DFT results

r²SCAN run on YMoN2 [Pnma] finished: magnetic moment per atom = 0.00 Bohr magnetons per atom
r²SCAN run on Ta3Fe6GaSn2 [Immm] finished: magnetic moment per atom = 0.00 Bohr magnetons per atom